Computed values

| crystal | space group | case | functional | result | measured |
|---|---|---|---|---|---|
| PbIO2Cl | I4mm | - | rev-vdW-DF2 | density 6.56 g/cm³; states at Fermi level 0.024 per eV per atom | - |
| MgScW3N6 | P-31m | - | DFT-r2SCAN | density 9.95 g/cm³; cohesive energy 6.38 eV/atom; states at Fermi level 0.131 per eV per atom | - |
| Sr2Ca9O11 | #12 | - | DFT-r2SCAN | density 3.73 g/cm³; energy above competing phases 20 meV/atom; cohesive energy 5.59 eV/atom | - |
| TbCo2Si2 | I4/mmm | - | DFT-r2SCAN | density 7.65 g/cm³; energy above competing phases -93 meV/atom; states at Fermi level 0.44 per eV per atom | - |
| BaMgSi | P4/nmm | - | r2SCAN+rVV10 | density 3.75 g/cm³; energy above competing phases -94 meV/atom; cohesive energy 3.44 eV/atom; states at Fermi level 0.09 per eV per atom | density 3.76 g/cm³ (anti-PbFCl type, from cell volume, X-ray) |
| Pr4Zn2P2O5 | #166 | - | DFT-r2SCAN | density 6.19 g/cm³; energy above competing phases 42 meV/atom | - |
| Ba2Bi | #194 | - | DFT-PBE | density 6.31 g/cm³; energy above competing phases 114 meV/atom; cohesive energy 2.81 eV/atom; states at Fermi level 0.94 per eV per atom | - |
| Pr4O4S3 | Amm2 | - | DFT-HSE06 | density 5.62 g/cm³; energy above competing phases 19 meV/atom | - |
| Pd7Au2Bi | #12 | - | r2SCAN+rVV10 | density 13.96 g/cm³; cohesive energy 4.30 eV/atom; states at Fermi level 0.50 per eV per atom | - |
| CaZn2P2 | P-3m1 | - | r2SCAN+rVV10 | density 4.12 g/cm³; energy above competing phases -105 meV/atom; cohesive energy 3.38 eV/atom | - |
| PbTi2SnO6 | #12 | - | r2SCAN+rVV10 | density 6.03 g/cm³; energy above competing phases 41 meV/atom; cohesive energy 5.92 eV/atom | - |
| Hf2Te | I4/mmm | - | r2SCAN+rVV10 | density 12.46 g/cm³; energy above competing phases 212 meV/atom; cohesive energy 5.67 eV/atom; states at Fermi level 0.60 per eV per atom | - |
| CoAuO2 | #166 | - | r2SCAN+rVV10 | density 11.03 g/cm³; energy above competing phases -67 meV/atom; cohesive energy 4.59 eV/atom | - |
| UCu4Si2 | #65 | - | DFT-r2SCAN | density 8.91 g/cm³; energy above competing phases 35 meV/atom; cohesive energy 4.61 eV/atom; states at Fermi level 0.44 per eV per atom | - |
| ThIr3Sn2 | P6/mmm | - | r2SCAN+rVV10 | density 14.72 g/cm³; energy above competing phases 183 meV/atom; cohesive energy 6.43 eV/atom; states at Fermi level 0.41 per eV per atom | - |
| KN3 | Pa-3 | - | r2SCAN+rVV10 | density 1.81 g/cm³; cohesive energy 4.03 eV/atom | KN3 (I4/mcm): density 2.04 g/cm³ (293 K) |
| SnNOF5 | #9 | - | r2SCAN+rVV10 | density 3.47 g/cm³; energy above competing phases -44 meV/atom; cohesive energy 3.85 eV/atom | - |
| Zr6Au2O | #139 | - | DFT-r2SCAN | density 9.15 g/cm³; energy above competing phases 13 meV/atom; cohesive energy 5.83 eV/atom; states at Fermi level 0.57 per eV per atom | - |
| β-AgVO3 | #8 | - | r2SCAN+rVV10 | density 5.62 g/cm³; energy above competing phases -14 meV/atom; cohesive energy 5.21 eV/atom | AgVO3 (orthorhombic): density 5200 kg/m³ |
| TiNb3S6 | #182 | - | DFT (LDA) | density 5.06 g/cm³; states at Fermi level 0.41 per eV per atom | - |
| Si11N12 | #217 | - | DFT-r2SCAN | density 2.98 g/cm³; cohesive energy 5.84 eV/atom | - |
| Cs3InI4 | #160 | - | r2SCAN+rVV10 | density 4.68 g/cm³; energy above competing phases 25 meV/atom; cohesive energy 2.79 eV/atom | - |
| YIrI | #164 | without spin polarization | r2SCAN+rVV10 | density 7.73 g/cm³; cohesive energy 5.66 eV/atom; states at Fermi level 0.355 per eV per atom | - |
| La2MoO4(Te2O5)(TeO3) | #62 | - | r2SCAN+D4 | density 5.70 g/cm³; energy above competing phases -10 meV/atom | - |